First-principles data

Calculations on the etch step (*O)2SiF2 + H2O(g) → (*O)SiF2(OH) + *OH (H2O breaking the Si-O back bond; once the site has reacted with 1 HF) on amorphous SiO2 slab with an areal density of 4.1 OH per nm² (1.45 nm² cell, Si site starting with 1.57 and 1.57 Å bonds to F and 1.61 and 1.61 Å bonds to O) with r2SCAN+rVV10 (remark: one patch of a glass that a learned potential made; one site of one small amorphous model; the surface is metastable, as it has a lower form) yield a ΔZPE of activation from the adsorbed state of -0.11 eV, a ΔZPE of the transition state relative to the separated reactants of 0.00 eV, a zero-point energy change upon adsorption prior to reaction of 0.11 eV and a ZPE correction to the reaction energy (separated reactants → product) of 0.08 eV. Calculations on the etch step H2O2(g) → H2O (near the surface, with no covalent bond to it) + O (on the site's own Si and its neighbour Si), with the surface's Si-Si parted (the first reaction of H2O2 near the Si-Si back bond of (*Si)(*SiH)2Si(OH)) on Si(110), with one H on each top Si atom (1.25 nm² cell) with r2SCAN+rVV10 yield a ZPE correction to E_a (adsorbed state → TS) of -0.05 eV, a ΔZPE (separated reactants → TS) of 0.02 eV, a zero-point energy term in the adsorption energy of the pre-reaction complex of 0.07 eV and a zero-point energy correction to the reaction energy relative to the separated reactants of 0.08 eV. With r2SCAN+rVV10, we obtain for the reaction SiH4(g) → SiH3* + H* (dissociative adsorption; SiH3 goes to the Ge atom and H to the Si atom) at the two atoms of one dimer (bare Si and bare Ge) on clean Si(001)-(2×1) surface (surface supercell of 2.36 nm²) a zero-point vibrational energy (ZPVE) correction to the barrier height, measured from the adsorbed state of -0.02 eV, a ZPE(TS) − ZPE(separated reactants) of 0.02 eV, a ZPE shift of the initial-state adsorption energy (before reaction) of 0.05 eV and a ZPE correction to the reaction energy, separated reactants → product of 0.06 eV.